Computed values

When SrCu2InS4 (I-42m) is calculated with DFT-r2SCAN, the formation energy is -0.94 eV/atom. When Pr5CuBi3 (P6_3/mcm) is calculated with r²SCAN+rVV10, the formation energy is -0.86 eV/atom. When YCu2GeSi (I4mm) is calculated with DFT-r2SCAN, the formation energy is -0.59 eV/atom. When Sc2MgCo2 (Immm) is calculated with DFT-r2SCAN, the formation energy is -0.10 eV/atom. When Mg3IrCu2In3 (P-62m) is calculated with DFT-r2SCAN, the formation energy is -0.16 eV/atom. When Na2Zn(OH)4 (P2_1/c) is calculated with DFT-r2SCAN, the formation energy is -1.40 eV/atom. We ran r²SCAN+rVV10 on AuRhBr4 (C2/c) and found that its formation energy is -0.34 eV/atom. When Y3In2Ga3O12 (Ia-3d) is calculated with DFT-r2SCAN, the formation energy is -2.74 eV/atom. When KAg2F6 (P4/mmm) is calculated with DFT-r2SCAN, the formation energy is -1.69 eV/atom. We ran r²SCAN+rVV10 on TlAuPaTe3 (P2_1/m) and found that its formation energy is -0.63 eV/atom. When SrMo6Te6 (P-6) is calculated with r²SCAN+rVV10, the formation energy is -0.53 eV/atom. We ran DFT-r2SCAN on ScAl2Sn (I4/mmm) and found that its formation energy is -0.34 eV/atom.